DFT results

Q: What does LAK on r2SCAN geometries give for an O atom (bonded to 2 In and 2 Zn at 1.91 to 2.18 Å) in amorphous InGaZnO4 of low density (4.75 g/cm³) (defect-free, quenched sample 7) (remark: such values missed their lab check; a learned potential made the glass)?
A: The quadrupole coupling C_Q of ¹⁷O is -3.47 MHz.